Relaxed structures from a DFT study of interstitial H near the interface of Hf0.5Zr0.5O2/SiO2 on Si(001)

They can include metastable forms and reference structures, such as a clean host or a free molecule. Learned potentials proposed many of the starting structures, and made any amorphous part.

A periodic cell (H5Hf17O130Si122Zr16, charge -1), relaxed in r2SCAN:
290
Lattice="10.8885 0 0 0 10.8885 0 1.0861 -0.355 38.0228" pbc="T T T"
O 2.863 2.736 0.163
O 8.323 8.12 0.219
Si 4.038 3.866 0.292
Si 9.468 9.275 0.265
Si 1.597 1.739 0.418
Si 2.01 7.05 0.376
Si 4.113 9.391 0.417
Si 7.207 6.974 0.501
Si 7.516 1.803 0.565
Si 9.19 3.582 0.603
Si 0.249 8.149 1.539
Si 2.832 0.055 1.609
Si 8.489 0.025 1.714
Si 5.681 2.786 1.652
Si 3.032 5.467 1.726
Si 5.638 8.197 1.745
Si 8.315 5.384 1.798
Si 0.105 2.766 1.857
Si 4.278 1.379 2.971
Si 9.793 6.794 2.993
Si 1.537 9.53 2.994
Si 7.041 9.575 3.044
Si 1.566 4.158 3.071
Si 4.348 6.806 3.131
Si 9.788 1.295 3.195
Si 6.934 4.103 3.159
Si 5.633 0.025 4.379
Si 2.933 2.735 4.372
Si 8.352 2.703 4.441
Si 0.217 5.488 4.438
Si 2.915 8.188 4.385
Si 8.409 8.163 4.362
Si 5.649 5.465 4.533
Si 0.262 10.832 4.49
Si 1.612 1.367 5.783
Si 6.983 1.357 5.78
Si 4.255 4.075 5.798
Si 9.737 4.087 5.773
Si 1.571 6.841 5.779
Si 7.064 6.833 5.8
Si 4.29 9.54 5.76
Si 9.739 9.491 5.79
Si 8.363 -0.014 7.107
Si 0.217 2.72 7.126
Si 5.637 2.722 7.135
Si 2.91 5.463 7.129
Si 5.665 8.184 7.132
Si 2.954 0.012 7.156
Si 8.395 5.443 7.159
Si 0.206 8.151 7.16
Si 9.719 1.348 8.466
Si 4.315 1.371 8.523
Si 1.563 4.104 8.489
Si 7.001 4.073 8.492
Si 4.296 6.799 8.482
Si 9.747 6.797 8.535
Si 1.572 9.52 8.493
Si 7.029 9.537 8.502
Si 11.058 -0.03 9.824
Si 8.349 2.69 9.84
Si 2.953 2.773 9.838
Si 2.951 8.167 9.845
Si 5.693 0.013 9.867
Si 5.644 5.432 9.854
Si 11.096 5.427 9.884
Si 8.367 8.163 9.874
Si 1.56 1.368 11.076
Si 9.683 4.056 11.191
Si 1.59 6.805 11.209
Si 6.986 6.796 11.213
Si 4.349 9.52 11.191
Si 7.029 1.349 11.281
Si 4.316 4.093 11.273
Si 9.709 9.524 11.259
Si 2.962 0.066 12.401
Si 11.061 2.639 12.445
Si 8.323 5.421 12.559
Si 2.963 5.502 12.607
Si 5.674 8.162 12.618
Si 11.113 8.155 12.565
Si 8.333 -0.049 12.685
Si 5.677 2.715 12.656
Si 1.531 4.029 13.722
Si 1.665 9.585 13.748
Si 4.28 1.293 13.924
Si 9.782 1.303 13.938
Si 9.727 6.776 13.882
Si 7.002 4.1 14.044
Si 4.256 6.902 14.049
Si 7 9.466 14.124
Si 2.633 2.499 15.07
Si 10.922 5.168 15.07
Si 0.558 0.16 15.174
Si 8.713 2.938 15.205
Si 3.29 8.762 15.217
Si 5.106 10.386 15.23
Si 5.839 5.752 15.336
Si 8.244 7.821 15.386
O 1.567 1.374 15.586
O 9.829 4.066 15.666
O 7.061 6.756 15.744
H 0.808 5.826 16.144
O 3.071 3.283 16.418
O 8.161 2.151 16.522
H 5.39 -0.07 16.628
O 11.227 10.241 16.58
O 5.097 5.429 16.746
O 2.521 8.649 16.683
O 8.991 8.099 16.812
Si 1.312 9.344 17.55
O 6.444 3.539 17.832
Si 7.822 2.704 18.018
Si 2.561 3.358 17.961
O 1.037 3.966 18.003
O 10.003 5.908 17.977
Si 5.292 4.633 18.143
Si 9.787 7.514 18.114
O 11.255 8.197 18.173
O 9.193 3.468 18.468
O 2.611 1.885 18.596
O 3.797 4.191 18.632
Si 10.48 4.481 18.623
O 1.998 10.232 18.709
O 7.381 1.51 18.986
O 5.929 5.519 19.325
O 8.915 7.878 19.438
Si 2.045 0.728 19.568
O 11.414 1.167 19.926
O 6.569 10.091 20.027
O 10.76 4.679 20.183
Si 7.466 0.548 20.28
O 9.059 0.236 20.416
O 2.911 0.591 20.914
Si 6.394 5.168 20.85
Si 9.195 8.012 21.045
Si 10.324 0.969 21.082
O 7.796 4.405 21.055
O 10.48 8.869 21.317
Hf 5.99 8.806 21.398
O 5.298 4.14 21.505
O 6.384 6.667 21.503
O 7.06 1.231 21.676
O 3.31 5.759 21.736
O 9.144 6.508 21.675
Zr 9.711 4.476 21.807
O 10.037 2.385 21.885
O 4.117 8.258 21.864
O 7.933 8.631 21.987
O 2.855 3.163 22.246
O 1.559 7.607 22.242
Si 3.92 4.362 22.281
O 10.87 0.182 22.395
Si 3.055 7.184 22.434
O 5.37 10.323 22.631
Hf 3.128 1.003 22.845
O 11.312 4.844 23.145
Zr 11.446 9.091 23.104
Zr 7.711 6.758 23.319
H 10.17 7.551 23.31
O 2.55 9.948 23.339
Hf 6.575 0.909 23.578
O 4.883 1.972 23.623
O 1.552 1.806 23.728
O 3.881 4.605 23.934
O 8.922 5.027 23.914
O 6.536 5.122 23.856
Hf 10.421 1.54 23.97
O 8.413 2.076 24.004
O 5.909 7.7 23.984
O 3.409 7.228 24.101
Hf 1.827 3.855 24.189
Zr 4.411 9.247 24.183
Zr 10.524 6.212 24.737
O 10.577 -0.223 24.844
O 8.614 7.558 24.936
O 0.754 7.966 24.9
O 6.272 10.212 24.931
Zr 7.583 3.712 25.042
Hf 5.097 6.006 25
O 3.716 0.361 25.123
O 10.998 3.084 25.289
O 1.452 5.525 25.471
O 6.609 1.746 25.573
Zr 4.566 2.294 25.76
O 2.7 3.034 25.935
O 5.649 4.089 25.952
Hf 2.23 7.346 26.137
O 3.765 8.801 26.129
O 6.681 6.366 26.408
O 3.84 6.046 26.586
O 9.821 6.099 26.653
O 8.636 9.813 26.665
Zr 6.835 -0.185 26.809
O 1.481 0.826 26.95
Hf 8.306 7.655 26.891
Hf 10.563 10.463 26.868
O 8.034 3.809 26.969
O 1.333 9.182 27.033
Zr 3.056 10.524 26.988
O 9.962 1.502 27.156
Hf 0.933 2.761 27.181
O 4.743 0.948 27.405
O 6.498 8.868 27.652
Zr 6.518 4.982 27.926
O 10.005 7.994 28.138
O 7.305 1.201 28.244
O 1.92 6.878 28.151
O 10.42 3.973 28.26
O 2.26 3.773 28.395
Hf 8.902 2.565 28.465
O 4.92 3.702 28.468
Zr 3.396 5.473 28.561
O 8.06 6.206 28.621
Hf 10 5.922 28.783
O 5.23 6.442 28.964
O 2.832 9.739 29.003
O 10.631 10.377 28.981
Zr 0.862 8.561 29.095
Zr 5.628 1.928 29.259
O 0.897 1.909 29.469
O 7.295 3.506 29.484
Hf 5.776 8.37 29.473
O 5.448 10.532 29.76
O 3.741 1.546 29.965
O 11.084 6.961 30.228
Hf 2.351 2.98 30.287
O 9.243 1.912 30.369
O 2.925 5.102 30.469
O 7.388 8.223 30.464
Hf 3.654 10.419 30.627
Zr 10.886 0.528 30.69
O 9.546 4.693 30.827
O 4.449 8.521 31.018
O 0.912 9.397 31.023
O 5.836 2.561 31.337
Zr 7.919 3.283 31.483
O 1.993 0.894 31.705
O 1.048 3.711 31.746
Si 10.574 4.531 32.046
Si 7.71 8.448 32.028
O 3.484 3.38 32.192
O 7.089 4.996 32.174
Hf 11.158 7.884 32.226
O 2.399 7.242 32.349
O 9.17 7.898 32.316
O 9.879 0.158 32.422
O 7.459 10.002 32.384
Si 4.835 2.63 32.615
Zr 2.508 5.202 32.551
O 11.218 5.838 32.735
O 7.781 1.751 32.752
O 3.228 9.868 32.821
O 6.513 7.645 32.876
Si 8.391 0.289 33.022
O 4.293 1.141 33.013
Hf 4.061 7.985 33.043
Si 2.772 0.507 33.095
O 4.741 5.985 33.062
O 9.77 3.617 33.168
Si 6.386 5.992 33.194
O 5.442 3.356 33.951
O 11.213 8.733 34.034
O 1.938 0.812 34.413
O 2.434 5.23 34.526
O 8.225 0.084 34.646
O 7.191 5.87 34.614
Si 9.985 3.462 34.816
O 3.415 7.653 34.923
O 11.509 2.911 35.177
O 8.798 2.528 35.363
O 3.486 2.58 35.444
O 9.64 4.931 35.39
O 9.267 7.488 35.356
Si 1.959 1.987 35.533
Si 5.112 2.838 35.47
Si 2.449 6.489 35.537
Si 10.766 8.158 35.456
O 6.194 1.613 35.641
Si 8.492 6.081 35.567
Si 7.804 1.27 35.651
O 11.831 7.008 35.861
O 5.438 3.845 36.719
O 10.807 9.25 36.699
O 1.867 1.291 37.001
O 2.883 5.901 36.999
O 7.869 6.01 37.072
O 8.155 0.797 37.152
H 5.851 9.605 37.231
H 10.772 3.656 37.305
O 4.116 7.9 37.976

A periodic cell (H5Hf17O130Si122Zr16, charge -1), relaxed in r2SCAN:
290
Lattice="10.8885 0 0 0 10.8885 0 1.0861 -0.355 38.0228" pbc="T T T"
O 2.86 2.739 0.169
O 8.322 8.126 0.221
Si 4.038 3.867 0.291
Si 9.468 9.28 0.262
Si 1.595 1.742 0.422
Si 2.012 7.058 0.377
Si 4.114 9.4 0.427
Si 7.208 6.979 0.501
Si 7.515 1.809 0.571
Si 9.19 3.588 0.609
Si 0.249 8.156 1.542
Si 2.832 0.062 1.62
Si 8.491 0.03 1.718
Si 5.681 2.792 1.659
Si 3.033 5.473 1.726
Si 8.315 5.392 1.803
Si 5.64 8.202 1.751
Si 0.106 2.771 1.862
Si 4.278 1.386 2.981
Si 9.793 6.802 3.001
Si 1.536 9.537 3.003
Si 1.567 4.165 3.076
Si 4.347 6.811 3.135
Si 7.042 9.581 3.051
Si 9.788 1.302 3.201
Si 6.933 4.111 3.166
Si 5.634 0.032 4.389
Si 2.933 2.744 4.382
Si 8.353 2.711 4.449
Si 0.218 5.495 4.446
Si 2.916 8.195 4.393
Si 8.409 8.172 4.374
Si 5.649 5.473 4.541
Si 0.261 10.841 4.499
Si 1.611 1.376 5.795
Si 6.984 1.366 5.791
Si 4.255 4.085 5.809
Si 9.738 4.096 5.783
Si 1.572 6.849 5.79
Si 7.063 6.841 5.811
Si 4.289 9.547 5.771
Si 9.739 9.501 5.803
Si 8.364 -0.002 7.122
Si 0.217 2.729 7.14
Si 5.638 2.732 7.148
Si 2.912 5.473 7.143
Si 5.665 8.193 7.146
Si 2.954 0.02 7.168
Si 8.395 5.452 7.172
Si 0.208 8.161 7.173
Si 4.316 1.379 8.535
Si 9.719 1.361 8.486
Si 1.564 4.115 8.502
Si 7.001 4.083 8.508
Si 4.297 6.809 8.502
Si 9.746 6.808 8.548
Si 1.572 9.53 8.509
Si 7.03 9.547 8.514
Si 11.056 -0.022 9.842
Si 2.954 2.782 9.849
Si 5.695 0.022 9.88
Si 8.347 2.705 9.863
Si 5.649 5.444 9.874
Si 11.098 5.439 9.897
Si 2.951 8.178 9.867
Si 8.368 8.176 9.89
Si 1.56 1.379 11.089
Si 9.683 4.08 11.21
Si 1.585 6.817 11.23
Si 6.99 6.813 11.237
Si 4.355 9.531 11.21
Si 7.028 1.355 11.301
Si 4.317 4.101 11.286
Si 9.705 9.534 11.283
Si 2.966 0.08 12.415
Si 11.054 2.648 12.452
Si 2.963 5.509 12.618
Si 8.338 5.456 12.592
Si 5.68 8.176 12.647
Si 11.108 8.168 12.594
Si 8.327 -0.043 12.716
Si 5.677 2.723 12.673
Si 1.525 4.036 13.723
Si 1.669 9.6 13.758
Si 4.279 1.303 13.946
Si 9.78 1.317 13.955
Si 7.013 4.113 14.046
Si 9.731 6.809 13.95
Si 4.255 6.907 14.062
Si 6.999 9.474 14.176
Si 2.622 2.512 15.076
Si 10.938 5.178 15.094
Si 0.558 0.17 15.185
Si 8.72 2.961 15.22
Si 3.275 8.757 15.235
Si 5.845 5.75 15.335
Si 5.089 10.391 15.261
Si 8.238 7.837 15.484
O 1.566 1.383 15.612
O 9.843 4.078 15.687
O 7.054 6.756 15.775
H 0.846 5.811 16.166
O 3.054 3.336 16.402
O 8.155 2.195 16.541
O 11.207 10.229 16.577
H 5.364 -0.061 16.66
O 5.102 5.385 16.731
O 2.478 8.613 16.686
O 8.909 8.095 16.961
Si 1.286 9.335 17.555
O 6.482 3.569 17.939
Si 2.578 3.374 17.956
O 1.058 3.98 18.048
O 10.012 5.902 17.976
Si 7.853 2.711 18.056
Si 5.3 4.652 18.157
Si 9.774 7.491 18.216
O 11.219 8.224 18.231
O 2.637 1.877 18.527
O 9.237 3.454 18.512
O 3.815 4.186 18.642
Si 10.501 4.494 18.651
O 1.998 10.233 18.689
O 7.436 1.478 18.98
O 5.893 5.618 19.305
Si 2.05 0.748 19.514
O 8.989 7.729 19.631
O 11.414 1.208 19.84
O 6.591 10.059 20.005
O 10.769 4.767 20.208
Si 7.499 0.505 20.27
O 9.097 0.185 20.416
Si 6.394 5.208 20.802
O 2.923 0.626 20.854
O 7.861 4.572 20.944
Si 10.354 0.983 21.025
Si 9.185 8.006 21.234
O 5.417 4.065 21.446
Hf 5.941 8.767 21.367
O 6.405 6.659 21.538
O 10.383 8.957 21.542
O 3.642 5.836 21.557
O 7.096 1.211 21.654
O 9.978 2.389 21.8
Zr 9.691 4.457 21.791
O 7.85 8.602 22.046
O 2.908 3.238 22.119
O 9.338 6.606 22.093
O 1.662 7.793 22.09
O 4.16 8.195 22.146
Si 4.022 4.389 22.185
O 11.047 0.302 22.325
Si 2.971 6.985 22.537
O 5.446 10.277 22.607
Hf 3.131 1.119 22.766
Zr 0.743 9.233 23.082
O 11.115 4.626 23.215
H 2.089 5.792 23.157
O 2.591 10.067 23.306
Zr 7.596 6.686 23.404
Hf 6.602 0.882 23.553
O 4.902 1.943 23.57
O 1.607 1.952 23.686
Hf 10.47 1.656 23.91
O 3.985 4.571 23.864
O 6.47 5.044 23.871
O 8.426 2.06 23.997
O 8.819 4.958 24.01
Hf 1.906 4.002 24.139
O 5.927 7.645 24.149
Zr 4.427 9.214 24.143
O 3.401 7.246 24.223
O 11.52 7.857 24.67
O 10.643 -0.121 24.781
Zr 10.426 6.053 24.787
O 8.772 7.531 24.849
O 6.254 10.2 24.928
O 3.694 0.39 25.134
Zr 7.529 3.662 25.082
Hf 5.056 5.96 25.052
O 10.998 3.108 25.309
O 1.38 5.512 25.529
O 6.591 1.724 25.553
Zr 4.527 2.262 25.724
O 2.712 3.098 25.895
O 5.607 4.066 26.03
Hf 2.168 7.369 26.067
O 3.723 8.824 26.126
O 6.735 6.312 26.382
O 3.773 6.062 26.594
O 8.65 9.806 26.582
O 9.789 6.034 26.668
Zr 6.845 -0.199 26.794
Hf 8.317 7.636 26.841
Hf 10.555 10.522 26.8
O 1.478 0.856 26.946
O 1.263 9.173 26.918
O 8.011 3.784 27
Zr 3.049 10.536 26.97
O 9.949 1.529 27.142
Hf 0.932 2.795 27.146
O 4.721 0.971 27.402
O 6.548 8.84 27.63
Zr 6.504 4.963 27.963
O 1.881 6.912 28.116
O 9.954 7.951 28.122
O 7.293 1.185 28.242
O 10.412 3.97 28.282
O 2.257 3.786 28.385
Hf 8.898 2.556 28.473
O 4.898 3.721 28.56
Zr 3.354 5.511 28.564
O 8.03 6.207 28.635
Hf 9.96 5.902 28.829
O 5.208 6.455 28.935
O 10.61 10.376 28.93
Zr 11.704 8.561 29.046
O 2.761 9.735 28.966
Zr 5.607 1.924 29.253
O 0.892 1.907 29.483
O 7.293 3.499 29.495
Hf 5.785 8.372 29.454
O 5.4 10.491 29.704
O 3.729 1.524 29.973
O 11.062 6.97 30.221
Hf 2.351 2.985 30.272
O 9.233 1.898 30.379
O 2.876 5.13 30.466
O 7.384 8.236 30.469
Hf 3.604 10.385 30.595
Zr 10.878 0.514 30.666
O 9.545 4.691 30.83
O 4.429 8.502 30.99
O 0.904 9.391 30.986
O 5.845 2.521 31.344
Zr 7.915 3.264 31.493
O 1.981 0.875 31.703
O 1.051 3.701 31.751
Si 10.578 4.524 32.047
Si 7.708 8.446 32.032
O 3.502 3.391 32.159
O 7.083 4.983 32.172
Hf 11.159 7.886 32.213
O 9.168 7.892 32.315
O 9.882 0.14 32.41
O 2.393 7.242 32.352
O 7.457 9.996 32.403
Si 4.832 2.622 32.612
Zr 2.509 5.2 32.55
O 11.218 5.838 32.724
O 7.795 1.744 32.773
O 3.23 9.862 32.804
O 6.507 7.637 32.871
Si 8.403 0.278 33.031
O 4.276 1.149 33.033
Hf 4.063 7.982 33.029
Si 2.765 0.498 33.089
O 4.738 5.979 33.056
O 9.771 3.616 33.171
Si 6.384 5.984 33.191
O 5.436 3.354 33.947
O 11.21 8.734 34.024
O 1.936 0.799 34.414
O 2.432 5.232 34.528
O 7.194 5.867 34.61
O 8.248 0.079 34.657
Si 9.989 3.46 34.819
O 3.423 7.655 34.914
O 11.512 2.905 35.179
O 8.802 2.529 35.37
O 3.486 2.572 35.447
O 9.643 4.93 35.392
O 9.27 7.487 35.353
Si 10.767 8.162 35.449
Si 1.96 1.976 35.532
Si 5.112 2.83 35.466
Si 2.453 6.494 35.532
O 6.2 1.608 35.633
Si 8.495 6.081 35.565
Si 7.81 1.268 35.653
O 11.837 7.018 35.858
O 5.439 3.836 36.718
O 10.805 9.253 36.695
O 1.868 1.286 37.004
O 2.888 5.913 36.998
O 7.872 6.014 37.071
O 8.151 0.802 37.159
H 5.852 9.617 37.242
H 10.773 3.663 37.311
O 4.116 7.91 37.982

A periodic cell (H5Hf17O130Si122Zr16, charge -1), relaxed in r2SCAN:
290
Lattice="10.8885 0 0 0 10.8885 0 1.0861 -0.355 38.0228" pbc="T T T"
O 2.86 2.732 0.166
O 8.321 8.116 0.217
Si 4.038 3.86 0.288
Si 9.469 9.268 0.259
Si 1.598 1.732 0.423
Si 2.012 7.045 0.373
Si 4.112 9.387 0.413
Si 7.208 6.967 0.5
Si 7.518 1.798 0.566
Si 9.192 3.579 0.601
Si 0.251 8.148 1.537
Si 2.837 0.052 1.611
Si 8.496 0.023 1.712
Si 5.684 2.786 1.65
Si 3.037 5.466 1.724
Si 5.641 8.196 1.741
Si 8.32 5.383 1.798
Si 0.108 2.766 1.857
Si 4.282 1.38 2.971
Si 9.796 6.796 2.993
Si 1.539 9.531 2.994
Si 7.043 9.576 3.041
Si 1.569 4.161 3.07
Si 4.351 6.808 3.128
Si 9.791 1.297 3.195
Si 6.936 4.105 3.158
Si 5.639 0.03 4.378
Si 2.938 2.74 4.371
Si 8.356 2.708 4.44
Si 0.223 5.493 4.438
Si 2.92 8.193 4.384
Si 8.413 8.168 4.362
Si 5.654 5.47 4.531
Si 0.267 10.838 4.489
Si 1.616 1.375 5.783
Si 6.988 1.365 5.78
Si 4.259 4.084 5.797
Si 9.741 4.094 5.771
Si 1.576 6.849 5.779
Si 7.067 6.84 5.799
Si 4.294 9.547 5.759
Si 9.743 9.499 5.789
Si 8.37 -0.002 7.108
Si 0.222 2.731 7.126
Si 5.643 2.733 7.135
Si 2.917 5.475 7.13
Si 5.671 8.194 7.131
Si 2.96 0.022 7.155
Si 8.4 5.453 7.159
Si 0.213 8.162 7.16
Si 4.32 1.385 8.521
Si 9.725 1.362 8.469
Si 1.567 4.119 8.487
Si 7.007 4.085 8.493
Si 4.302 6.813 8.485
Si 9.751 6.811 8.533
Si 1.578 9.533 8.493
Si 7.035 9.55 8.499
Si 11.066 -0.017 9.825
Si 8.357 2.707 9.844
Si 2.958 2.79 9.834
Si 2.959 8.184 9.849
Si 5.702 0.03 9.863
Si 5.654 5.45 9.855
Si 11.102 5.445 9.882
Si 8.375 8.18 9.874
Si 1.565 1.387 11.073
Si 9.689 4.082 11.193
Si 1.592 6.825 11.209
Si 6.996 6.817 11.217
Si 4.361 9.541 11.191
Si 7.035 1.363 11.281
Si 4.321 4.112 11.268
Si 9.716 9.54 11.261
Si 2.975 0.094 12.395
Si 11.065 2.66 12.441
Si 5.684 2.736 12.649
Si 2.967 5.522 12.601
Si 8.338 5.454 12.569
Si 5.688 8.187 12.622
Si 11.12 8.176 12.573
Si 8.341 -0.035 12.688
Si 1.539 4.046 13.716
Si 1.674 9.619 13.738
Si 4.289 1.321 13.923
Si 9.779 1.333 13.934
Si 9.742 6.803 13.911
Si 7.004 4.125 14.033
Si 4.254 6.932 14.037
Si 7.018 9.482 14.142
Si 2.644 2.53 15.075
Si 10.937 5.177 15.076
Si 0.565 0.2 15.156
Si 8.706 2.965 15.205
Si 3.303 8.804 15.206
Si 5.122 10.416 15.225
Si 5.83 5.772 15.314
Si 8.251 7.83 15.431
O 1.578 1.404 15.594
O 9.838 4.078 15.659
O 7.055 6.766 15.733
H 0.844 5.81 16.149
O 3.085 3.333 16.411
O 8.129 2.203 16.527
O 11.208 10.264 16.548
H 5.391 -0.044 16.627
O 5.075 5.455 16.718
O 2.545 8.724 16.68
O 8.946 8.056 16.897
Si 1.301 9.382 17.52
O 6.545 3.708 17.886
Si 7.858 2.772 18.032
Si 2.628 3.379 17.972
O 10.085 5.868 17.968
O 1.112 3.98 18.09
Si 5.326 4.737 18.146
Si 9.828 7.463 18.139
O 11.274 8.2 18.11
O 9.276 3.438 18.463
O 2.699 1.883 18.551
O 3.865 4.207 18.647
Si 10.535 4.464 18.676
O 1.917 10.274 18.715
O 7.372 1.618 19.018
O 5.892 5.73 19.285
Si 2.064 0.782 19.543
O 9.095 7.739 19.572
O 0.585 1.337 19.924
O 6.66 10.161 19.948
Si 7.53 0.61 20.271
O 10.709 4.654 20.253
O 9.135 0.345 20.358
H 11.215 7 20.492
Si 6.429 5.427 20.795
O 2.944 0.592 20.868
O 7.838 4.673 20.958
Si 9.982 7.595 20.971
Si 10.372 1.076 21.06
O 6.474 6.947 21.426
Hf 5.929 9.03 21.372
O 5.348 4.427 21.505
O 7.073 1.207 21.69
O 3.182 5.84 21.719
O 10.102 8.952 21.793
O 9.991 2.434 21.918
Zr 9.648 4.483 21.893
O 2.991 3.175 22.15
O 9.285 6.604 22.127
O 4.146 8.291 22.061
Si 3.92 4.477 22.219
O 1.533 7.835 22.205
O 10.979 0.3 22.344
Si 2.969 7.253 22.469
O 5.042 10.561 22.627
O 7.329 9.107 22.66
Hf 3.251 1.055 22.774
O 11.375 4.854 23.144
Zr 11.474 9.295 23.219
Zr 7.517 7.149 23.351
O 2.48 10.065 23.378
Hf 6.587 0.8 23.592
O 1.614 1.869 23.68
O 4.973 2.033 23.707
O 3.877 4.672 23.874
O 6.653 5.295 23.886
Hf 10.443 1.595 23.954
O 8.405 1.909 24.038
O 9.028 4.6 24.012
O 3.246 7.229 24.132
Hf 1.888 3.842 24.179
Zr 4.33 9.274 24.204
O 5.755 7.696 24.285
O 11.432 7.814 24.744
O 10.631 -0.2 24.81
Zr 10.411 5.962 24.8
O 8.74 7.43 24.904
Zr 7.534 3.628 25.017
Hf 5.07 5.95 25.047
O 6.149 10.165 24.961
O 3.685 0.379 25.172
O 11.042 3.078 25.291
O 1.374 5.456 25.544
O 6.62 1.649 25.637
Zr 4.577 2.225 25.82
O 2.73 3.039 25.944
O 5.627 4.059 25.915
Hf 2.107 7.32 26.061
O 3.638 8.79 26.121
O 6.686 6.312 26.473
O 3.761 6.059 26.582
O 8.624 9.735 26.588
O 9.787 5.986 26.71
Zr 6.815 -0.24 26.814
Hf 10.512 10.466 26.85
Hf 8.299 7.571 26.903
O 1.448 0.809 26.964
O 7.997 3.735 26.958
O 1.221 9.131 26.962
Zr 3.014 10.495 27
O 9.934 1.496 27.112
Hf 0.934 2.75 27.174
O 4.747 0.838 27.446
O 6.52 8.801 27.673
Zr 6.503 4.907 27.942
O 1.857 6.861 28.127
O 9.93 7.909 28.181
O 7.308 1.102 28.288
O 10.404 3.914 28.29
O 4.916 3.583 28.415
O 2.25 3.746 28.404
Hf 8.876 2.513 28.454
Zr 3.334 5.477 28.54
O 8.028 6.134 28.667
Hf 9.963 5.847 28.855
O 5.19 6.372 28.962
O 2.756 9.691 28.985
O 10.58 10.343 28.953
Zr 11.691 8.516 29.07
Zr 5.615 1.847 29.27
O 0.898 1.862 29.48
O 7.281 3.449 29.489
Hf 5.762 8.302 29.477
O 5.404 10.445 29.77
O 3.724 1.483 29.979
O 11.079 6.918 30.245
Hf 2.351 2.942 30.29
O 9.237 1.879 30.371
O 2.912 5.071 30.465
O 7.367 8.174 30.482
Hf 3.6 10.345 30.616
Zr 10.867 0.49 30.68
O 9.538 4.662 30.837
O 4.4 8.447 31
O 11.773 9.36 31.001
O 5.826 2.51 31.343
Zr 7.906 3.237 31.486
O 1.976 0.846 31.715
O 1.041 3.676 31.744
Si 7.701 8.407 32.04
Si 10.568 4.494 32.055
O 3.479 3.344 32.188
O 7.08 4.956 32.174
Hf 11.153 7.849 32.227
O 9.162 7.856 32.322
O 9.873 0.125 32.423
O 2.384 7.207 32.362
O 7.455 9.961 32.397
Zr 2.502 5.168 32.549
Si 4.824 2.59 32.621
O 11.209 5.801 32.743
O 7.774 1.712 32.758
O 3.225 9.829 32.815
O 6.499 7.607 32.887
Si 8.388 0.251 33.031
O 4.28 1.11 33.037
Hf 4.057 7.945 33.041
Si 2.764 0.468 33.1
O 4.733 5.944 33.062
O 9.762 3.579 33.172
Si 6.378 5.95 33.198
O 5.435 3.326 33.95
O 11.206 8.709 34.029
O 1.936 0.771 34.423
O 2.429 5.201 34.528
O 7.19 5.833 34.615
O 8.223 0.055 34.656
Si 9.981 3.431 34.82
O 3.414 7.624 34.921
O 11.505 2.877 35.177
O 8.792 2.501 35.367
O 3.481 2.553 35.447
O 9.638 4.902 35.391
O 9.265 7.461 35.353
Si 1.956 1.954 35.535
Si 5.106 2.812 35.47
Si 2.444 6.462 35.535
Si 10.762 8.135 35.453
O 6.189 1.587 35.645
Si 8.491 6.054 35.567
Si 7.798 1.244 35.657
O 11.827 6.985 35.858
O 5.435 3.827 36.713
O 10.805 9.233 36.691
O 1.865 1.27 37.009
O 2.881 5.888 37.002
O 7.871 5.993 37.074
O 8.15 0.779 37.16
H 5.848 9.602 37.226
H 10.777 3.656 37.304
O 4.115 7.896 37.97
